Calculations on MoTeSe [#160] with r2SCAN+rVV10 and r2SCAN yield an elastic stiffness C11 of 155 GPa, an elastic stiffness C12 of 38.1 GPa, an elastic stiffness C13 of 14.7 GPa, an elastic stiffness C33 of 43.1 GPa, an elastic stiffness C44 of 16.5 GPa and an elastic stiffness C14 of 4.0 GPa. Calculations on electrons in PdSnSe4 [C2/m] with HSE06+SOC yield a Seebeck coefficient at 600 K and a carrier concentration of 1e+18 cm⁻³ of -53 μV/K, a Seebeck coefficient at 600 K and a carrier concentration of 1e+19 cm⁻³ of -392 μV/K, a Seebeck coefficient at 600 K and a carrier concentration of 1e+20 cm⁻³ of -283 μV/K and a Seebeck coefficient at 600 K and a carrier concentration of 1e+21 cm⁻³ of -128 μV/K.